Calculated properties

Cs3ZnCl5 (space group I4/mcm), uniaxially strained by +1% along [100]
functional: HSE06@PBE
theoretical band gap Eg: 5.85 eV

Sr2GaBiO6 (space group Fm-3m)
functional: GGA-PBEsol
remark: doubtful
shear modulus (VRH average): 78.61 GPa
Hill-averaged Young's modulus: 198.9 GPa
stiffness matrix element C11: 249.6 GPa
stiffness matrix element C12: 86.60 GPa
stiffness matrix element C44: 76.74 GPa
polycrystalline Poisson's ratio ν (Hill average): 0.265

In3GaSe4 (space group P3m1), +2% biaxial strain in the (0001) plane
functional: PBE+D3(BJ)
cell length a: 4.041 angstrom
lattice constant c: 16.38 angstrom
crystal density: 5.234 g/cm3
⟨dNN⟩: 2.634 angstrom
shortest In–neighbor distance in the first coordination shell: 2.632 angstrom
distance from In to its farthest first-shell neighbor: 2.795 angstrom

niobium phosphide (space group F-43m)
functional: WC
DOS within ~0.2 eV of EF: 1.042 states/eV per atom
Fermi velocity averaged over the Fermi surface: 2.922 10⁵ m/s
relative total energy (I41md phase taken as zero): 1053 meV atom⁻¹

Cd2AgIn (space group F-43m)
functional: GGA-PBEsol
remark: without LO-TO splitting
highest Γ-point phonon frequency: 108 cm-1

Nb3WO8 (space group Immm), uniaxially strained by -1% along [010]
functional: GGA-PBEsol
average volume per atom: 11.4 Å³/atom

Ni4GeSi3 (space group R3), +1.5% biaxial strain in the (10-10) plane
functional: PET-OMat-S (machine-learned potential)
average volume per atom: 12.0 Å³/atom

Mn3Ir2Al3 (space group P-6m2)
functional: SevenNet-0 (machine-learned potential)
lowest zone-center optical phonon frequency (negative if imaginary): -82.18 cm-1